Simulation summary

We ran r²SCAN+U on ZnWO3 [C2/m, monoclinic] and found that its ΔH_f is -1.81 eV per atom.
When Y3V4Ni2 [Fddd, orthorhombic] (u: 4.2, double counting: fixed, bands: pbesol, kelvin: 600) is calculated with PBEsol+DMFT at 600 K with U = 4.2 eV and a fixed double counting, the magnetic-ion character at the poorer band edge in DMFT, set to 0 if gapless or if a wide band determines the gap is 0.00 %.
When Ba5GeN2 [Pbam, orthorhombic] is calculated with DFT-r2SCAN, the ΔH_f is -0.57 eV per atom.
When NiAs-type MnO [P63/mmc] is calculated with r²SCAN+U, the density is 5.34 g/cm³ and the energy above the lowest-energy combination of other phases is 106 meV per atom. In the lab, MnO (manganosite, Fm-3m) shows a density of 5.364 g/cm³.